Ti2Ni3Si4 in P-3m1, Zr substituting for Ti, 1 in 8 by MS0 → density of states within about 0.4 eV of the Fermi energy 0.416 states/eV per atom
PbCd4Te5 in I4/m by DFT (PBEsol) → density of states within about 0.4 eV of the Fermi energy 0.304 states/eV per atom
In2Se in C2/m, Tl substituting for In (next to 4 In and 2 Se), 1 in 16 by hybrid DFT (HSE06) → density of states within about 0.4 eV of the Fermi energy 0.112 states/eV per atom
Sc₆Ag₅Bi in #12, Nb atom occupying a Sc lattice site (NbSc) (next to 6 Ag, 2 Bi and 6 Sc), 1 in 12 by HSEsol → density of states within about 0.4 eV of the Fermi energy 0.566 states/eV per atom
iridium diselenide in #62, In atom occupying an Ir lattice site (InIr) (site 2 of 2), 1 in 16 by DFT (PBEsol) (remark: doubtful: the average over energy may be far from the value at the Fermi level itself, and can even change the other way) → density of states within about 0.4 eV of the Fermi energy 0.190 states/eV per atom
Ba₂Ca₄Bi₃F₂ in #139 by DFT (PBEsol) → density of states within about 0.4 eV of the Fermi energy 0.545 states/eV per atom
Ni₃Cu in #65 by DFT (PBEsol) → density of states within about 0.4 eV of the Fermi energy 1.486 states/eV per atom, spin polarisation in the vicinity of the Fermi level -44.93 %, largest atomic spin magnetic moment 0.524 μB
MgSc₂Si₂ in #127, Mn atom occupying a Sc lattice site (MnSc), 1 in 12 by HISS → density of states within about 0.4 eV of the Fermi energy 0.269 states/eV per atom, spin polarisation in the vicinity of the Fermi level 8.03 %, net spin magnetic moment per cell 4.208 μB, largest atomic spin magnetic moment 4.485 μB
Hf₅Ga₂Sb in #69, As atom occupying a Sb lattice site (AsSb), 1 in 4 by DFT (PBEsol) → density of states within about 0.4 eV of the Fermi energy 0.956 states/eV per atom
B11 TiAg, Au atom occupying a Ti lattice site (AuTi), 1 in 16 by hybrid DFT (HSE06) → density of states within about 0.4 eV of the Fermi energy 0.397 states/eV per atom
La₄BiTe₇ in #115, neutral vacancy on the Te sublattice (VTe) (site 1 of 5), 24-atom cell by DFT (r2SCAN) → density of states within about 0.4 eV of the Fermi energy 0.249 states/eV per atom
Nb₈N in #136, Ta atom occupying a Nb lattice site (TaNb) (14-fold site), 1 in 32 by r2SCAN+SOC → density of states within about 0.4 eV of the Fermi energy 0.865 states/eV per atom
Au3InBiSb in Amm2 by GAM → density of states within about 0.4 eV of the Fermi energy 0.370 states/eV per atom
1T''-niobium ditelluride by DFT (r2SCAN) → density of states within about 0.4 eV of the Fermi energy 0.429 states/eV per atom
Ti₂WIn in #123, neutral antisite W on the Ti sublattice (WTi), 32-atom cell by DFT (r2SCAN) → density of states within about 0.4 eV of the Fermi energy 0.573 states/eV per atom
Sc₃Co₂Si₃ in #63, Sb atom occupying a Si lattice site (SbSi) (next to 3 Co, 5 Sc and 1 Si), 1 in 18 by DFT (PBEsol) → density of states within about 0.4 eV of the Fermi energy 0.670 states/eV per atom
Mg₂Sc₃MnS₈ in #166 by TM → density of states within about 0.4 eV of the Fermi energy 0.147 states/eV per atom, spin polarisation in the vicinity of the Fermi level 99.59 %, largest atomic spin magnetic moment 3.780 μB
BaSi in Pnma by DFT (PBEsol) → density of states within about 0.4 eV of the Fermi energy 0.462 states/eV per atom
HfTiFe₂Ir₂Ga₂ in #115 by BEEF-vdW → density of states within about 0.4 eV of the Fermi energy 0.313 states/eV per atom
InGa₃N₂As₂ in #6, neutral As self-interstitial (Asᵢ), 32-atom cell by DFT-LDA → density of states within about 0.4 eV of the Fermi energy 0.164 states/eV per atom
Nb₈Mn in #139, neutral vacancy on the Nb sublattice (VNb) (14-fold site), 27-atom cell by DFT (PBEsol) (remark: doubtful) → density of states within about 0.4 eV of the Fermi energy 1.159 states/eV per atom
Zr₃Pd₅ in #123 by HSE03 → density of states within about 0.4 eV of the Fermi energy 0.471 states/eV per atom
MgRh₂Si in #123, In atom occupying a Mg lattice site (InMg), 1 in 8 by hybrid DFT (HSE06) → density of states within about 0.4 eV of the Fermi energy 0.220 states/eV per atom
Sc₃P₂ in #62, As atom occupying a P lattice site (AsP) (8-fold site), 12.5% As by DFT (PBEsol) → density of states within about 0.4 eV of the Fermi energy 0.764 states/eV per atom
niobium gallium carbide MAX phase, Hg atom occupying a Ga lattice site (HgGa), 1 in 8 by DFT (PBEsol) → density of states within about 0.4 eV of the Fermi energy 0.402 states/eV per atom
K₃ScTa₂O₉ in #164, W atom occupying a Ta lattice site (WTa), 1 in 6 by hybrid DFT (HSE06) → density of states within about 0.4 eV of the Fermi energy 0.411 states/eV per atom
Sr₂Pt₃PdSi₄ in #115, neutral antisite Sr on the Pt sublattice (SrPt) (4-fold site), 30-atom cell by SOGGA → density of states within about 0.4 eV of the Fermi energy 0.447 states/eV per atom
tau-manganese aluminum by r2SCAN+rVV10 → density of states within about 0.4 eV of the Fermi energy 0.515 states/eV per atom, spin polarisation in the vicinity of the Fermi level -41.39 %, largest atomic spin magnetic moment 2.826 μB; vs measured: MnAl (τ, P4/mmm): ordered moment 1.94 μB (for Mn)
Zr₄PtSi in #124, neutral Pt self-interstitial (Ptᵢ), 24-atom cell by GAM → density of states within about 0.4 eV of the Fermi energy 0.909 states/eV per atom
Nb₅Se₄ in #87, Pt atom occupying a Nb lattice site (PtNb) (12-fold site), 6.67% Pt by hybrid DFT (HSE06) → density of states within about 0.4 eV of the Fermi energy 0.397 states/eV per atom
Pt2Te3 in R-3c, neutral Te vacancy, 30-atom cell by DFT (r2SCAN) → density of states within about 0.4 eV of the Fermi energy 0.478 states/eV per atom
ruthenium in #166, neutral single vacancy (VRu) (site 2 of 2), 36-atom cell by r2SCAN+D3(BJ)-ATM+SOC → density of states within about 0.4 eV of the Fermi energy 0.897 states/eV per atom